LDA predicts that RbCuSe (space group No. 194) has a theoretical min. direct gap of 0.216 eV.

HSE06+D3(BJ) predicts that C₁₂H₄N₂Se₂ (space group No. 2) has a theoretical min. direct gap of 1.020 eV.

r2SCAN predicts that CaNi₅Se₆ (space group No. 12) has a volume of 17.2 Å³ per atom.

PET-OMat-S (machine-learned potential) predicts that Ca₅Ga₄Sn (space group No. 123) (remark: doubtful: it relaxed to a cell whose proportions differ from the given one's by over 8%) has a formation enthalpy of -0.46 eV per atom.

r2SCAN predicts that Pb3SeTe2 (space group P-3m1) has a lowest zone-center optical phonon frequency (negative if imaginary) of 19.71 1/cm.

HSE06 predicts that BN (space group No. 187) has an electron effective mass of 0.75 m0.

r²SCAN+D3(BJ)-ATM+SOC gives Rh₇Zn (space group No. 225) an average DOS within approximately ±0.2 eV of the Fermi level of 0.945 states/eV per atom.

optPBE-vdW gives Zr₄SiN₅ (space group No. 166) (pressurized to 2 GPa) an average DOS within approximately ±0.2 eV of the Fermi level of 0.365 states/eV per atom.

SOGGA gives Ge₂SnC₂ (space group No. 12) (remark: doubtful: the k-mesh, or the interpolation on it, may be too coarse) an average DOS within approximately ±0.2 eV of the Fermi level of 0.246 states/eV per atom.

r²SCAN+rVV10 predicts that HfVSeTe3 (space group Pm) has a formation enthalpy of -0.82 eV per atom.

r²SCAN+D3(BJ) gives C3H5Cl5NNb (space group Pna21) (remark: without LO-TO splitting) a highest-frequency Γ mode without LO–TO splitting of 3149 1/cm.

TM gives Mg4As2N (space group I4/mmm) a formation enthalpy of -0.63 eV per atom.

M11 gives C₁₀H₁₀Cl₂CdN₆O₂ (space group No. 2) a theoretical min. direct gap of 9.007 eV.

LDA predicts that CoNi₃Al₂ (space group No. 47) (↑↑↓ spin order) has a maximum site-projected spin moment of 1.249 μ_B and an E − E(parallel-spin start) of -0.335 meV per Co atom.

LDA gives V2B (space group I4/mcm) (at 10 GPa) an average DOS within approximately ±0.2 eV of the Fermi level of 0.586 states/eV per atom.

PBEsol predicts that MnCr₂Co₅ (space group No. 65) has an average DOS within approximately ±0.2 eV of the Fermi level of 1.138 states/eV per atom, a G_Hill of 177.2 GPa, a Hill-averaged Young's modulus of 443.2 GPa, a Voigt-Reuss-Hill Poisson ratio ν_VRH of 0.251, a vL (polycrystal) of 7.590 km/s and a polycrystalline transverse sound velocity of 4.377 km/s.